DFT (r2SCAN) gives CaLa3Fe4O12 (Pm) a bulk modulus B of 176 GPa. G0W0@r2SCAN predicts that InGaSnO5 (P2/m) (start: r²SCAN) has a minimum direct G0W0 band gap (r2SCAN starting point) of 3.89 eV and a r2SCAN-based G0W0 direct–fundamental gap difference of 0.01 eV.